Simulation summary

When a freestanding 0.7 nm (110) film of cubic tantalum (Im3̄m) (3 atomic layers, with 6.5 N atoms/nm² adsorbed in an ordered layer on the top face, 300 K, current along [001]) is calculated with PBEsol on rescaled r2SCAN geometries (remark: not checked against measurements), the ballistic conductance per width (Fermi level shifted by -0.2 eV) is 10.8 G₀/nm, the ballistic conductance per width (Fermi level shifted by -0.1 eV) is 10.2 G₀/nm, the ballistic conductance per width (Fermi level shifted by +0.1 eV) is 9.87 G₀/nm and the ballistic conductance per width (Fermi level shifted by +0.2 eV) is 10.6 G₀/nm.

When a free-standing 1.16 nm thick (100) film of Ir (Fm-3m) (6 atomic layers, with 6.7 F atoms/nm² adsorbed in an ordered layer on the top face, 300 K, current along [001]) is calculated with PBEsol on rescaled r2SCAN geometries (remark: not checked against measurements), the ballistic conductance per width (Fermi level shifted by -0.2 eV) is 21.5 G₀/nm, the ballistic conductance per width (Fermi level shifted by -0.1 eV) is 19.9 G₀/nm, the ballistic conductance per width (Fermi level shifted by +0.1 eV) is 19.3 G₀/nm and the ballistic conductance per width (Fermi level shifted by +0.2 eV) is 18.3 G₀/nm.

When a freestanding 1.21 nm (110) film of cubic rhodium (Fm3̄m) (9 atomic layers, 300 K, current along [001]) is calculated with DFT-r2SCAN (remark: not checked against measurements; magnetic here, unlike the bulk, perhaps spuriously; functionals differ widely on its moments), the ballistic conductance per width is 22.7 G₀/nm, the ballistic conductance per cross-sectional area is 1.45 ×10¹⁵ S/m², the ratio to the bulk's ballistic conductance per area is 0.612, the ratio to the bulk's conductivity (at the same constant relaxation time) is 0.440 and the share of the ballistic conductance in the majority spin channel is 61 %.

We ran DFT-r2SCAN on a free-standing 1.24 nm thick (110) film of RuSi (Pm-3m) (6 atomic layers, 300 K, current along [001]) (remark: not checked against measurements) and found that its ballistic conductance per width (Fermi level shifted by -0.2 eV) is 12.1 G₀/nm, its ballistic conductance per width (Fermi level shifted by -0.1 eV) is 11.9 G₀/nm, its ballistic conductance per width (Fermi level shifted by +0.1 eV) is 11.5 G₀/nm and its ballistic conductance per width (Fermi level shifted by +0.2 eV) is 11.2 G₀/nm.

We ran RPBE on rescaled r2SCAN geometries on a freestanding 1.13 nm (110) film of cubic cobalt disilicide (Fm3̄m) (6 atomic layers, 300 K, current along [001]) (remark: not checked against measurements) and found that its ballistic conductance per width is 5.41 G₀/nm, its ballistic conductance per cross-sectional area is 0.367 ×10¹⁵ S/m², its ratio to the bulk's ballistic conductance per area is 0.466 and its ratio to the bulk's conductivity (at the same constant relaxation time) is 0.211.

When a freestanding 0.44 nm (112̄0) film of hexagonal tantalum nitride (P6̄m2) (3 atomic layers, 300 K, current along [0001]) is calculated with RPBE on rescaled r2SCAN geometries (remark: not checked against measurements), the ballistic conductance per width (Fermi level shifted by -0.2 eV) is 6.08 G₀/nm, the ballistic conductance per width (Fermi level shifted by -0.1 eV) is 5.67 G₀/nm, the ballistic conductance per width (Fermi level shifted by +0.1 eV) is 5.03 G₀/nm and the ballistic conductance per width (Fermi level shifted by +0.2 eV) is 5.36 G₀/nm.

When a freestanding 0.44 nm (0001) film of hexagonal tantalum disilicide (P6₂22) (2 atomic layers, 300 K, current along [11-20]) is calculated with PBEsol on rescaled r2SCAN geometries (remark: not checked against measurements), the ballistic conductance per width (Fermi level shifted by -0.2 eV) is 3.59 G₀/nm, the ballistic conductance per width (Fermi level shifted by -0.1 eV) is 3.82 G₀/nm, the ballistic conductance per width (Fermi level shifted by +0.1 eV) is 3.66 G₀/nm and the ballistic conductance per width (Fermi level shifted by +0.2 eV) is 3.03 G₀/nm.

We ran RPBE on rescaled r2SCAN geometries on a freestanding 0.8 nm (100) film of cubic aluminum (Fm3̄m) (4 atomic layers, 300 K, current along [001]) (remark: not checked against measurements) and found that its ballistic conductance per width (Fermi level shifted by -0.2 eV) is 15.3 G₀/nm, its ballistic conductance per width (Fermi level shifted by -0.1 eV) is 15.9 G₀/nm, its ballistic conductance per width (Fermi level shifted by +0.1 eV) is 16.6 G₀/nm and its ballistic conductance per width (Fermi level shifted by +0.2 eV) is 16.7 G₀/nm.

When a freestanding 2.95 nm (110) film of cubic ruthenium aluminide (Pm3̄m) (14 atomic layers, with 7.9 H atoms/nm² adsorbed in an ordered layer on the top face, 300 K, current along [1-10]) is calculated with RPBE on rescaled r2SCAN geometries (remark: not checked against measurements; a slightly lower magnetic state may exist), the ballistic conductance per width is 32.0 G₀/nm, the ballistic conductance per cross-sectional area is 0.831 ×10¹⁵ S/m², the ratio to the bulk's ballistic conductance per area is 0.626 and the ratio to the bulk's conductivity (at the same constant relaxation time) is 0.538.

When a freestanding 0.46 nm (111) film of cubic molybdenum (Im3̄m) (5 atomic layers, 300 K, current along [1-21]) is calculated with PBEsol + non-self-consistent spin-orbit coupling on rescaled r2SCAN geometries (remark: not checked against measurements; very sensitive to the Fermi level), the ballistic conductance per width is 1.71 G₀/nm, the ballistic conductance per cross-sectional area is 0.293 ×10¹⁵ S/m², the ratio to the bulk's ballistic conductance per area is 0.231 and the ratio to the bulk's conductivity (at the same constant relaxation time) is 0.0848.

We ran PBEsol + non-self-consistent spin-orbit coupling on rescaled r2SCAN geometries on a free-standing 1.75 nm thick (0001) film of MoP (P-6m2) (11 atomic layers, both faces Mo-terminated, 300 K, current along [11-20]) (remark: not checked against measurements) and found that its ballistic conductance per width (Fermi level shifted by -0.2 eV) is 15.2 G₀/nm, its ballistic conductance per width (Fermi level shifted by -0.1 eV) is 14.2 G₀/nm, its ballistic conductance per width (Fermi level shifted by +0.1 eV) is 12.8 G₀/nm and its ballistic conductance per width (Fermi level shifted by +0.2 eV) is 13.1 G₀/nm.

When a freestanding 0.68 nm (110) film of tetragonal tungsten disilicide (I4/mmm) (3 atomic layers, with 5.6 F atoms/nm² adsorbed in an ordered layer on the top face, 300 K, current along [1-10]) is calculated with RPBE on rescaled r2SCAN geometries (remark: not checked against measurements), the ballistic conductance per width is 4.80 G₀/nm, the ballistic conductance per cross-sectional area is 0.541 ×10¹⁵ S/m², the ratio to the bulk's ballistic conductance per area is 4.07, the ratio to the bulk's conductivity (at the same constant relaxation time) is 2.12, the share of the ballistic conductance in the majority spin channel is 51 % and the ratio to the clean film's ballistic conductance (along the same crystal direction) is 0.657.